compound & system & theory & remark & result \\
\hline
surface of amorphous InGaZnO$_4$, initially clean, on which O atoms at an areal density of 0.9 nm⁻² have each been replaced with 2 Cl & removal of one surface atom as ZnCl2(g), 1.16 nm² cell & rev-vdW-DF2//r2SCAN+rVV10 & not checked against measurements; an upper bound; one patch of a glass that a learned potential made & lowest removal energy found among the sites, with any ligands supplied by the surface 3.74 eV \\
α-cristobalite SiO2(101) with 4.9 single silanols per nm² & Hf atom (in a molecule with no bond to the surface; bonded to O and 11 C) of intact adsorbed Hf(MeCp)2Me(OMe), coverage 0.61 per nm² & PBEsol ΔSCF on r2SCAN+rVV10 geometries & its lab check passed, but had no case like this; its calibration, in a metal, may not carry over; less sure for a transition metal in a compound & E$_B$(Hf 4f7/2) (adsorbate-free surface E$_{vac}$ = 0, calibrated to one experimental line) 20.93 eV \\